Calculated properties

1. rutile TiO2 (P42/mnm), Os on Ti's site, charge -1, spin 1/2, about C2h symmetry, nucleus: Ti with 6 O at 1.93 to 2.03 Å, 3.58 Å from the atom with the most spin, mean of 4 alike: PBEsol on HSE06 geometries (remark: not checked against measurements) nuclear quadrupole coupling constant CQ of ⁴⁷Ti -17.1 MHz